compound & symmetry & functional & result \\
\hline
Y2GeBr2 & R-3m & r2SCAN+rVV10 & electron effective mass in the ab plane 0.25 m₀ \\
monoclinic Sr$_4$Sb$_2$O & P2$_1$/m, #11 & r2SCAN+rVV10 & effective electron mass at 4° to the a* axis 0.18 m₀; electron mass parallel to the b-axis 0.22 m₀; effective mass of electrons at an angle of 4° to the crystallographic c axis 0.68 m₀ \\
orthorhombic TlYMnSe$_3$ & Cmcm, #63 & r2SCAN+rVV10 & electron effective mass along c 1.4 m₀; electron effective mass along the a axis 3.9 m₀; electron mass parallel to the b-axis 4.0 m₀ \\
rhombohedral Na$_3$Sc$_3$PaSe$_8$ & R-3m, #166 & r2SCAN+rVV10 & electron effective mass in the ab plane 0.78 m₀; electron effective mass along c 1.2 m₀ \\
K2LiBP2O8 & P21/c & r2SCAN meta-GGA & effective electron mass at 2° to the a* axis 0.54 m₀; electron mass parallel to the b-axis 0.57 m₀; effective mass of electrons at an angle of 2° to the crystallographic c axis 0.58 m₀ \\
sarcopside ferrous orthophosphate & P2$_1$/c, #14 & r2SCAN+U & effective mass of electrons at an angle of 2° to the crystallographic c axis 22 m₀; electron mass parallel to the b-axis 46 m₀ \\
Li2SrSiTe4 & I-42m & r2SCAN+rVV10 & electron effective mass in the ab plane 0.36 m₀; electron effective mass along c 0.30 m₀ \\
triclinic C$_{24}$H$_{23}$NO$_5$S & P1, #1 & r2SCAN+rVV10 & effective mass of electrons at an angle of 2° to the crystallographic c axis 2.6 m₀; effective electron mass at 2° to the a* axis 28 m₀ \\